DFT results

## In₃AlP₂Sb₂ in No. 8
PET-MAD-S 1.6+D3(BJ) (machine-learned potential) results
θD from the mean sound velocity: 255.3 K

## VIr₃ in No. 139
HSE results
θD from the mean sound velocity: 468.9 K